{"formula": "hexafluoroacetylacetone (enol) adsorbed on GaN(0001), with OH on three in four of the top Ga atoms and H2O on the rest", "case": "coverage 0.95 per nm², reacted: split into C5HO2F6 (unbound) and H (on O), 1 O-H bond opened", "xc": "rev-vdW-DF2//r2SCAN+rVV10", "remark": "not checked against measurements; the slab has an unscreened polarization field; the surface is metastable, as it has a lower form; other products may be lower", "reactive adsorption energy from the gas (negative if exothermic) [eV]": -0.88}
{"formula": "pre-reaction complex of the gas-phase insertion SiH3N(CH3)2 + GeH2 → CH3N(CH3)SiH2GeH3", "case": "S = 0", "xc": "PW6B95-D3(BJ)//ωB97X-D3(BJ)", "remark": "not checked against measurements", "enthalpy at 298 K relative to the separated reactants [kJ/mol]": -101.8}
{"formula": "a 4-atom Nb cluster on bare wurtzite ZnO(10-10)", "case": "lowest form found, unreacted with the surface", "xc": "DFT (PBEsol)", "remark": "the same calculation in r2SCAN+rVV10 missed its lab check; rests on an intact structure that is metastable against reacting with the surface; the program warned about an electronic state; the flat form isn't level", "binding energy per atom against free atoms (positive if bound) [eV]": 5.62}
{"formula": "AlN", "case": "pair made of a lithium substitutional on aluminum and the hydrogen interstitial (Li_Al–H_i), charge 0, spin 1/2, about Cs symmetry, nucleus: Al with 4 N at 1.87 to 1.93 Å and 1 Li at 2.62 Å, 1.93 Å from the atom with the most spin", "xc": "r2SCAN on HSE06 geometries", "quadrupole coupling eQVzz/h of ²⁷Al [MHz]": 6.93, "net spin on the atom (in its Voronoi cell) [electrons]": -0.001}